Task: estimate the HSE06 + SOC result for electrons in Ag3AsO4 (C2/c).
Answer: Seebeck coefficient (1e+18 cm⁻³ doping, 600 K) -485 μV/K, Seebeck coefficient (1e+19 cm⁻³ doping, 600 K) -289 μV/K and Seebeck coefficient (1e+20 cm⁻³ doping, 600 K) -117 μV/K